DFT results

Calculations on Y-doped wurtzite Al0.75Sc0.25N with Y on 2.08% of cation sites (fully relaxed Al35Sc12YN48 supercell, one special quasi-random structure) with DFT (r2SCAN) yield a longitudinal wave velocity along the c axis at constant electric displacement of 9.24 km s⁻¹.

Calculations on (Ca, Ti)-codoped w-AlN with Ca on 16.7% and Ti on 16.7% of cation sites ((0001) growth plane, +1% biaxial strain, disorder represented by a single quasi-random Al32Ca8Ti8N48 supercell) with DFT (PBEsol) (remark: not checked against measurements) yield a longitudinal wave velocity along the c axis at constant electric displacement of 8.37 km s⁻¹.

With DFT (PBEsol), we obtain for wurtzite GaN with Mg on 12.5% of the cation sites and compensating vacancies on 4.17% of the N sites (stress-free, one quasi-random Ga42Mg6N46 cell) (remark: not checked against measurements; the gap is narrow, which makes responses unsure) a longitudinal wave velocity along the c axis at constant electric displacement of 7.52 km s⁻¹.

Calculations on Hf-doped wurtzite Al0.75Sc0.25N with Hf on 6.25% of cation sites and charge-compensating vacancies on 2.08% of cation sites ((0001) growth plane, 0% biaxial strain, disorder represented by a single quasi-random Al32Sc12Hf3N48 supercell) with DFT (PBEsol) (remark: not checked against measurements) yield a longitudinal wave velocity along the c axis at constant electric displacement of 7.99 km s⁻¹.

With DFT-LDA, we obtain for Lu-doped wurtzite AlN with Lu on 16.7% of cation sites ((0001) growth plane, 0% biaxial strain, disorder represented by a single quasi-random Al40Lu8N48 supercell) (remark: not checked against measurements) a longitudinal wave velocity along the c axis at constant electric displacement of 8.02 km s⁻¹.

Calculations on (Zn, Si)-codoped w-GaN with Zn on 8.33% and Si on 8.33% of cation sites (fully relaxed Ga40Zn4Si4N48 supercell, one special quasi-random structure) with DFT-LDA (remark: not checked against measurements) yield a longitudinal wave velocity along the c axis at constant electric displacement of 8.18 km s⁻¹.

Calculations on (Ca, Si)-codoped w-AlN with Ca on 16.7% and Si on 16.7% of cation sites (fully relaxed Al32Ca8Si8N48 supercell, one special quasi-random structure) with DFT-LDA yield a longitudinal wave velocity along the c axis at constant electric displacement of 9.68 km s⁻¹.

Calculations on wurtzite GaN with Zn on 4.17% of the cation sites and O on 4.17% of the anion sites (fully relaxed Ga46Zn2N46O2 supercell, one special quasi-random structure) with DFT (PBEsol) (remark: not checked against measurements) yield a longitudinal wave velocity along the c axis at constant electric displacement of 7.87 km s⁻¹.

Calculations on Lu-doped wurtzite Al0.83Sc0.17N with Lu on 12.5% of cation sites (fully relaxed Al34Sc8Lu6N48 supercell, one special quasi-random structure) with r2SCAN+rVV10 yield a longitudinal wave velocity along the c axis at constant electric displacement of 7.88 km s⁻¹.

Calculations on (Be, Si)-codoped w-AlN with Be on 8.33% and Si on 8.33% of cation sites (fully relaxed Al40Be4Si4N48 supercell, one special quasi-random structure) with r2SCAN+rVV10 yield a longitudinal wave velocity along the c axis at constant electric displacement of 11.08 km s⁻¹.

With DFT (r2SCAN), we obtain for Sc-doped wurtzite GaN with Sc on 25% of cation sites ((0001) growth plane, 0% biaxial strain, disorder represented by a single quasi-random Ga36Sc12N48 supercell) (remark: not checked against measurements) a longitudinal wave velocity along the c axis at constant electric displacement of 7.35 km s⁻¹.

With DFT (PBEsol), we obtain for wurtzite Al0.67Sc0.33N with P on 2.08% of the anion sites (stress-free, one quasi-random Al32Sc16PN47 cell) a longitudinal wave velocity along the c axis at constant electric displacement of 8.50 km s⁻¹.

With DFT-LDA, we obtain for wurtzite AlN with Si on 6.25% of the cation sites and compensating vacancies on 2.08% of the cation sites ((0001) film at -1% biaxial strain, one quasi-random Al44Si3N48 cell) (remark: not checked against measurements) a longitudinal wave velocity along the c axis at constant electric displacement of 11.09 km s⁻¹.

Calculations on wurtzite-type GaN ((0001)-oriented film, +2% biaxial strain) with r2SCAN+rVV10 (remark: not checked against measurements) yield a longitudinal wave velocity along the c axis at constant electric displacement of 7.91 km s⁻¹.

Calculations on wurtzite GaN with Be on 16.7% of the cation sites and Sn on 16.7% of the cation sites (stress-free, one quasi-random Ga32Be8Sn8N48 cell) with DFT (PBEsol) (remark: not checked against measurements) yield a longitudinal wave velocity along the c axis at constant electric displacement of 7.62 km s⁻¹.

Calculations on wurtzite AlN with Ca on 2.08% of the cation sites and O on 2.08% of the anion sites (fully relaxed Al47CaN47O supercell, one special quasi-random structure) with DFT-LDA yield a longitudinal wave velocity along the c axis at constant electric displacement of 10.76 km s⁻¹.

Calculations on (Li, Ta)-codoped w-GaN with Li on 12.5% and Ta on 12.5% of cation sites (fully relaxed Ga36Li6Ta6N48 supercell, one special quasi-random structure) with DFT (PBEsol) (remark: not checked against measurements; the gap is narrow, which makes responses unsure) yield a longitudinal wave velocity along the c axis at constant electric displacement of 5.70 km s⁻¹.

Calculations on Mg-doped wurtzite ZnO with Mg on 50% of cation sites ((0001) growth plane, -2% biaxial strain, disorder represented by a single quasi-random Zn24Mg24O48 supercell) with r2SCAN+rVV10 (remark: not checked against measurements) yield a longitudinal wave velocity along the c axis at constant electric displacement of 7.59 km s⁻¹.

Calculations on La-doped wurtzite AlN with La on 8.33% of cation sites ((0001) growth plane, -3% biaxial strain, disorder represented by a single quasi-random Al44La4N48 supercell) with DFT-LDA (remark: not checked against measurements) yield a longitudinal wave velocity along the c axis at constant electric displacement of 10.05 km s⁻¹.

With DFT (PBEsol), we obtain for Gd-doped wurtzite GaN with Gd on 16.7% of cation sites ((0001) growth plane, -2% biaxial strain, disorder represented by a single quasi-random Ga40Gd8N48 supercell) (remark: not checked against measurements) a longitudinal wave velocity along the c axis at constant electric displacement of 6.76 km s⁻¹.

Calculations on In-doped wurtzite Ga0.75Sc0.25N with In on 2.08% of cation sites (fully relaxed Ga35Sc12InN48 supercell, one special quasi-random structure) with r2SCAN+rVV10 (remark: not checked against measurements) yield a longitudinal wave velocity along the c axis at constant electric displacement of 7.31 km s⁻¹.

With DFT-LDA, we obtain for wurtzite Al0.75Sc0.25N with Ga on 8.33% of the cation sites ((0001) film at 0% biaxial strain, one quasi-random Al32Sc12Ga4N48 cell) (remark: not checked against measurements) a longitudinal wave velocity along the c axis at constant electric displacement of 8.85 km s⁻¹.

Calculations on wurtzite AlN with In on 25% of the cation sites, with the dopants filling whole columns along c (stress-free, Al36In12N48 cell) with r2SCAN+rVV10 yield a longitudinal wave velocity along the c axis at constant electric displacement of 8.97 km s⁻¹.

With DFT-LDA, we obtain for (Li, Ga)-codoped w-ZnO with Li on 8.33% and Ga on 8.33% of cation sites (fully relaxed Zn40Li4Ga4O48 supercell, one special quasi-random structure) (remark: not checked against measurements) a longitudinal wave velocity along the c axis at constant electric displacement of 6.28 km s⁻¹.

Calculations on Yb-doped wurtzite AlN with Yb on 25% of cation sites (fully relaxed Al36Yb12N48 supercell, one special quasi-random structure) with DFT-LDA yield a longitudinal wave velocity along the c axis at constant electric displacement of 7.25 km s⁻¹.

Calculations on Gd-doped wurtzite Ga0.75Sc0.25N with Gd on 16.7% of cation sites (fully relaxed Ga28Sc12Gd8N48 supercell, one special quasi-random structure) with DFT-LDA (remark: not checked against measurements) yield a longitudinal wave velocity along the c axis at constant electric displacement of 6.15 km s⁻¹.

Calculations on B-doped wurtzite GaN with B on 6.25% of cation sites (fully relaxed Ga45B3N48 supercell, one special quasi-random structure) with r2SCAN+rVV10 (remark: not checked against measurements) yield a longitudinal wave velocity along the c axis at constant electric displacement of 8.33 km s⁻¹.

Calculations on (Mg, Ti)-codoped w-GaN with Mg on 16.7% and Ti on 16.7% of cation sites ((0001) growth plane, 0% biaxial strain, disorder represented by a single quasi-random Ga32Mg8Ti8N48 supercell) with DFT (PBEsol) (remark: not checked against measurements) yield a longitudinal wave velocity along the c axis at constant electric displacement of 7.45 km s⁻¹.

Calculations on Si-doped wurtzite Al0.75Sc0.25N with Si on 6.25% of cation sites and charge-compensating vacancies on 2.08% of cation sites ((0001) growth plane, +1% biaxial strain, disorder represented by a single quasi-random Al32Sc12Si3N48 supercell) with DFT (r2SCAN) (remark: not checked against measurements) yield a longitudinal wave velocity along the c axis at constant electric displacement of 9.09 km s⁻¹.

With r2SCAN+rVV10, we obtain for Ge-doped wurtzite ZnO with Ge on 4.17% of cation sites and charge-compensating vacancies on 4.17% of cation sites (fully relaxed Zn44Ge2O48 supercell, one special quasi-random structure) (remark: not checked against measurements) a longitudinal wave velocity along the c axis at constant electric displacement of 6.13 km s⁻¹.

With DFT (PBEsol), we obtain for Y-doped wurtzite AlN with Y on 16.7% of cation sites ((0001) growth plane, -1% biaxial strain, disorder represented by a single quasi-random Al40Y8N48 supercell) (remark: not checked against measurements) a longitudinal wave velocity along the c axis at constant electric displacement of 9.10 km s⁻¹.

Calculations on Sc-doped wurtzite AlN with Sc on 41.7% of cation sites ((0001) growth plane, +2% biaxial strain, disorder represented by a single quasi-random Al28Sc20N48 supercell) with DFT-LDA (remark: not checked against measurements) yield a longitudinal wave velocity along the c axis at constant electric displacement of 7.83 km s⁻¹.